We ran PBEsol ΔSCF on r2SCAN+rVV10 geometries on a surface Co atom (bonded to H and 9 Co, and to C of the adsorbate; level with the adsorbate-free surface's top heavy atom) beside intact adsorbed CoCp2 on Co(0001) (clean surface) (adsorption density 1.19 nm⁻²) (remark: its lab check passed, but had no case like this; partly dissociated, with a bond stretched by over 18%; at best metastable, as a reacted form is lower; about the mean of a spin-split line) and found that its Co 2p3/2 relative binding energy (substrate line set to zero) is -0.13 eV.